Within hybrid DFT (HSE06), the trigonal SrAg2Te2(10-11) surface (space group P-3m1) (14.2 Å thick film) is found to have a calculated energy band gap of 1.9 eV.

Within PBEsol+DMFT, the monoclinic Ca5MnP4(010) surface (space group Cm) (4.0 Å thick film) (remark: not the ground state) is found to have a largest paramagnetic-state d-shell local moment at long times of 4.677 Bohr magnetons and a largest instantaneous d-shell moment m_inst of 4.714 Bohr magnetons.

the tetragonal SrSiAs2(110) surface (space group I-42d) (12.6 Å thick film) was studied in DFT (r2SCAN), where its surface energy γ equals 0.6 J m⁻².

Within DFT (PBEsol), a neutral Sc vacancy defect (Vac_{Sc}) (12-fold site) in hexagonal Sc8Te (space group P-62m) (periodic cell with 27 atoms) is found to have a DOS near EF (about ±0.4 eV) of 1.271 states/eV per atom.

monoclinic AgInSeTe (space group Cc) was studied in DFT (PBEsol), where its frequency of the lowest Γ-point optical mode (negative values denote imaginary frequencies) equals 28.82 1/cm.

Within HSE12s, tetragonal RuCu4Ni4 (space group I4/mmm) is found to have a net spin moment of 0.6 μB per atom.

Within DFT (PBEsol), the hexagonal silver monofluoride(10-10) surface (space group P6_3/mmc) (5.3 Å thick film) is found to have a calculated energy band gap of 0.0 eV. Experimentally, bulk AgF (Fm-3m) has a band gap of 2.8 eV.

The neutral Al self-interstitial (Al_{i}) in tetragonal HfPt5Al (space group P4/mmm) (28-atom host supercell, chemical potentials taken from the elemental phases) was studied in DFT (r2SCAN), where its energy of formation equals -2.2 eV.

trigonal HfPtGe (space group P31m) was studied in DFT (r2SCAN) (remark: doubtful: the cell's symmetry or starting geometry may have kept it from a lower structure), where its DOS near EF (about ±0.4 eV) equals 0.362 states/eV per atom.

A thin film exposing the (100) face of RuAl8 (~13 Å thick ({110} of the parent cubic lattice), outermost Al replaced by Ga) was studied in DFT (LDA), where its DOS near EF (about ±0.2 eV) equals 0.429 states/eV per atom.

Within DFT (PBEsol), orthorhombic Ta2NbWRu2 (space group Cmmm) is found to have a K0 of 267 GPa.

Substitutional In on the Zn site (In_{Zn}) (next to 4 Al and 8 Pt) in monoclinic Pt4Zn3Al (space group C2/m) (site fraction 1/12) was studied in DFT (PBEsol), where its cell length a equals 5.673 Å, its b lattice parameter equals 5.673 Å, its lattice constant c equals 7.629 Å, its average of the 12 shortest interatomic distances from the doping site equals 2.770 Å and its relative change in mean atomic volume equals 1.615 %.